Crystal; Method; Result
R-3c NaNO3(10-14) on I-42d CuGaS2(110); r2SCAN+rVV10 with HSE06 band edges; "ΔE_v (NaNO3 relative to CuGaS2) -3.09 eV; ΔE_c (NaNO3 relative to CuGaS2) -0.139 eV"
P42/mnm TiO2(110) on P63/mmc MoSe2(0001); r2SCAN+rVV10; "work of separation per unit area 0.315 J m-2; shortest nearest-neighbor distance across the interface 3.10 angstrom; dipole potential step across the interface 0.264 eV"